Calculated properties

r2SCAN meta-GGA predicts that thortveitite-type In$_{2}$Si$_{2}$O$_{7}$ has an energy of formation of -2.54 eV per atom.
r²SCAN+D3(BJ) gives GaAlIn2SbAs3 in Pmm2 (remark: doubtful: it includes the strain energy of another functional's geometry) an energy of formation of -0.37 eV per atom.
HSE06 hybrid DFT predicts that Sn$_{2}$S$_{3}$ in No. 166 (remark: doubtful: it includes the strain energy of another functional's geometry) has an energy of formation of -0.33 eV per atom. Experiment gives Sn2S3 (orthorhombic, Pnma) a formation enthalpy of -263.6 kJ/mol (298 K).
GGA-PBEsol predicts that Sn$_{5}$SSe$_{4}$ in No. 139 has an energy of formation of -0.45 eV per atom.
HSE06 hybrid DFT predicts that Tl$_{2}$PtF$_{6}$ in No. 225 has an energy of formation of -1.75 eV per atom.
LAK gives GeSi5C6 in R3 (remark: doubtful: it includes the strain energy of another functional's geometry) an energy of formation of -0.18 eV per atom.
GGA-PBEsol gives BaTaNbF$_{6}$ in No. 149 an energy of formation of -2.73 eV per atom.
BEEF-vdW gives Co$_{3}$CdN in No. 221 an energy of formation of 0.09 eV per atom.
r2SCAN meta-GGA gives NaSrBi in No. 216 an energy of formation of -0.87 eV per atom.
AM05 predicts that YCoIn$_{2}$ in No. 63 has an energy of formation of -0.30 eV per atom.
GGA-PBEsol gives SrSnS$_{2}$ in No. 123 an energy of formation of -1.33 eV per atom.
r²SCAN+rVV10 gives AuCu in No. 221 an energy of formation of -0.05 eV per atom. As measured, AuCu (phase not stated) has a formation enthalpy of -4.46 kcal/mol (298.15 K).
GGA-PBEsol gives MgCdZn$_{4}$Se$_{6}$ in No. 25 an energy of formation of -0.73 eV per atom.
MACE-MPA-0+D3(BJ) (machine-learned potential) gives ZrOHI in No. 166 an energy of formation of -1.84 eV per atom.
HSE06 hybrid DFT predicts that NbIrCo$_{2}$ in No. 123 has an energy of formation of -0.05 eV per atom.
HSE06 hybrid DFT predicts that YNiGe in No. 129 (remark: doubtful: it includes the strain energy of another functional's geometry) has an energy of formation of -0.81 eV per atom.